First-principles data

PBEsol predicts that Hg4 S1 Se2 Te1 (No. 10) has a formation energy of -0.07 eV per atom.
AM05 gives Ge3 Pb1 Si3 Sn1 (No. 6) a formation energy of 0.17 eV per atom.
LAK predicts that Cd1 Co1 S2 (No. 115) (remark: not the ground state; doubtful: it includes the strain energy of another functional's geometry) has a formation energy of -0.44 eV per atom.
PBEsol gives AgInSe2O8 (C2/m) a formation energy of -0.78 eV per atom.
RPA@r2SCAN predicts that Si5C (P3m1) has a formation energy of 0.27 eV per atom.
r2SCAN+rVV10 predicts that Ni6Zn2N (Fm-3m) has a formation energy of -0.19 eV per atom.
r2SCAN+SOC gives Hf2ZrAgN (P4/mmm) a formation energy of -0.79 eV per atom.
PET-OMat-S (machine-learned potential) gives Hg1 K2 S4 Si1 (No. 121) a formation energy of -0.76 eV per atom.